HSE06 hybrid DFT gives a (100)-oriented surface of Zn2CdTe3 (Cmc2_1) (6.6 Å film) an electron affinity of 3.14 eV.
HSE06 hybrid DFT predicts that the (010) surface of ScAuSnS2Se (Cmcm) (21.0 Å film) has an electron affinity of 3.70 eV.
r2SCAN+D3(BJ)-ATM predicts that the (001) surface of V2TiO5 (Cmcm) (9.7 Å film) has an electron affinity of 3.67 eV.
r2SCAN meta-GGA gives a (101)-oriented surface of scheelite strontium tungsten oxide (I4_1/a) (9.8 Å film) an electron affinity of 0.92 eV.